Simulation summary

[r2SCAN+rVV10] α-cristobalite SiO2(101) surface with 4.9 single silanol groups per nm², loss peak (mostly the O-H stretch of weakly hydrogen-bonded OH bonded to Si) in the infrared difference spectrum (after less before, reacting groups only, field normal to the surface, 20 cm-1 line width) of the step O-H* + SiH2I2 → O-SiH2I* + HI, cell covering 1.6 square nanometres (remark: such values missed their lab check in r2SCAN+rVV10; the product may have lower forms): harmonic wavenumber = 3773 1/cm